I4/mmm SrO2(001) on Pca21 ZrO2(100) by r2SCAN+rVV10 => work of separation (WoS) 1.17 J/m2, shortest nearest-neighbour distance across the interface 2.37 Å, interface dipole (ID) -2.21 eV
Pbcn FeAl3Si2(110) on Ibam SiS2(100) by r2SCAN+rVV10 (remark: this method failed a lab check: work of separation) => work of separation (WoS) 0.140 J/m2
PbSe(100)/SnF3(100) junction by r2SCAN+rVV10 => work of separation (WoS) 0.252 J/m2, shortest nearest-neighbour distance across the interface 2.65 Å, interface dipole (ID) -0.146 eV
Pd(111)/LaRh(010) junction, lattice match 2 by r2SCAN+rVV10 => work of separation (WoS) 3.07 J/m2, shortest nearest-neighbour distance across the interface 2.58 Å, CPD 2.46 eV
Aea2 Si2CN4(100) on Pnnm CaCl2(010) by r2SCAN+rVV10 => work of separation (WoS) 0.619 J/m2, shortest nearest-neighbour distance across the interface 2.15 Å, interface dipole (ID) 0.177 eV
Mo5Si3(100)/Ca4Sb2O(001) junction by r2SCAN+rVV10 (remark: this method failed a lab check: work of separation) => work of separation (WoS) 1.60 J/m2
ZrTe5(010)/TiSi2(111) [Fddd] junction by r2SCAN+rVV10 => work of separation (WoS) 0.355 J/m2, shortest nearest-neighbour distance across the interface 2.50 Å, CPD -0.148 eV
cubic ZnS(110)/SrTiO3(100) junction, lattice match 3 by r2SCAN+rVV10 => work of separation (WoS) 0.600 J/m2, shortest nearest-neighbour distance across the interface 2.05 Å, interface dipole (ID) 1.35 eV
Mo5Ge3(100)/Sr2Si(100) junction by r2SCAN+rVV10 (remark: this method failed a lab check: work of separation) => work of separation (WoS) 1.94 J/m2
F-43m CdTe(110) on P42/m PdS(101) by r2SCAN+rVV10 => work of separation (WoS) 1.02 J/m2, shortest nearest-neighbour distance across the interface 2.57 Å, interface dipole (ID) -0.627 eV
F-43m BN(110) on Fd-3m Ge(110), fit 4 by r2SCAN+rVV10 => work of separation (WoS) 0.566 J/m2, shortest nearest-neighbour distance across the interface 1.94 Å, interface dipole (ID) 0.304 eV
Fe(110)/Pt(111) junction by r2SCAN+rVV10 => work of separation (WoS) 5.22 J/m2, shortest nearest-neighbour distance across the interface 2.37 Å, CPD -0.776 eV
TaB2(10-11)/Cu(111) junction, lattice match 2 by r2SCAN+rVV10 => work of separation (WoS) 3.28 J/m2, shortest nearest-neighbour distance across the interface 2.10 Å, CPD -0.428 eV
Im-3m Na(100) on Pm-3m HfRu(110) by r2SCAN+rVV10 => work of separation (WoS) 1.31 J/m2, shortest nearest-neighbour distance across the interface 2.94 Å, CPD -1.78 eV
Zn3Mo2O9(001)/GeSe(100) junction by r2SCAN+rVV10 => work of separation (WoS) 0.338 J/m2, shortest nearest-neighbour distance across the interface 2.32 Å, interface dipole (ID) -0.0918 eV
Xe(110)/InS(101) junction by r2SCAN+rVV10 => work of separation (WoS) 0.142 J/m2, shortest nearest-neighbour distance across the interface 3.91 Å, interface dipole (ID) -0.160 eV